Calculated properties

r²SCAN shifted to the HSE06 gap+SOC predicts that YBi3S6 (P21/m, #11) has a n(589 nm) at 6° from c of 3.96, a nb(589 nm) of 4.03 and a refractive index n for 589 nm light polarised nearly normal to the b–c plane of 4.05. r²SCAN shifted to the HSE06 gap predicts that WO(P2O7) (Pnma, #62) has a refractive index for 589 nm light polarised parallel to the a-axis of 1.82, a nb(589 nm) of 1.86 and a refractive index for 589 nm light polarised parallel to the c-axis of 1.79. r²SCAN shifted to the HSE06 gap gives Li3TbEr2Se6 (C2/m, #12) a n(589 nm, E ⊥ ab) of 2.53, a refractive index for 589 nm light polarised parallel to the a-axis of 2.68 and a nb(589 nm) of 2.68. r²SCAN+rVV10 shifted to the HSE06 gap predicts that K2YPuTe4 (P2/m, #10) has a refractive index at 589 nm for light polarized nearly perpendicular to the ab plane of 2.42, a nb(589 nm) of 2.71 and a real part of the refractive index at 589 nm with the electric field 4° off the a axis of 2.75. r²SCAN+rVV10 shifted to the HSE06 gap predicts that C16H28CuN4O14 (P-1) has a real part of the refractive index at 589 nm with the electric field 6° off the a axis of 1.49, a refractive index at 589 nm for light polarized nearly perpendicular to the ab plane of 1.72 and an index of refraction at 589 nm for light polarized almost perpendicular to the ac-plane of 1.74. r²SCAN shifted to the HSE06 gap predicts that Ba2RhTeO6 (R-3m, #166) has a refractive index at 589 nm (E ⊥ c) of 3.19 and a refractive index for 589 nm light polarised parallel to the c-axis of 3.60. r²SCAN+rVV10 shifted to the HSE06 gap gives BiCuP2Se6 (R-3) a refractive index at 589 nm (E ⊥ c) of 3.78 and a refractive index for 589 nm light polarised parallel to the c-axis of 3.08. r²SCAN+rVV10 shifted to the HSE06 gap gives Fr2Ag2TiSe4 (C222) a refractive index for 589 nm light polarised parallel to the a-axis of 2.57, a nb(589 nm) of 2.49 and a refractive index for 589 nm light polarised parallel to the c-axis of 2.55.